DFT results

an added W atom in organosilicate glass (SiCOH), methyl-to-silicon ratio 2:3 (charge: 0, configurational average over supercells) was studied in DD-PBE0 on r2SCAN geometries (remark: not checked against measurements; the glass is a bond-switching model; an electronic state is unsure; a saddle is unconfirmed; a lower path may be missing; charge or spin leaves the guest in some cells), where its migration energy barrier to a distance of 10 Å, referenced to the lowest site equals 5.67 eV.

Within HSE06 on r2SCAN geometries, interstitial Ti in amorphous HfAl$_{2}$O$_{5}$ (charge: +4, configurational average over supercells) (remark: not checked against measurements; a learned potential made the glass; a lower path may be missing) is found to have a migration energy barrier to a distance of 10 Å, referenced to the lowest site of 4.99 eV.

interstitial Co in amorphous TeO$_{2}$ (charge: +2, configurational average over supercells) was studied in r2SCAN+rVV10 on r2SCAN geometries (remark: not checked against measurements; a learned potential made the glass), where its migration energy barrier to a distance of 10 Å, referenced to the lowest site equals 1.59 eV.

Within DD-PBE0 on r2SCAN geometries, interstitial Ga in amorphous TiO$_{2}$ (charge: +3, configurational average over supercells) (remark: not checked against measurements; a learned potential made the glass; a lower path may be missing) is found to have a migration energy barrier to a distance of 10 Å, referenced to the lowest site of 2.05 eV.

an extra W atom in amorphous SiOₓ with x = 1.5 (charge 0, mean over cells) was studied in DD-PBE0 on r2SCAN geometries (remark: not checked against measurements; the glass is a bond-switching model; an electronic state is unsure), where its migration energy barrier to a distance of 10 Å, referenced to the lowest site equals 3.89 eV.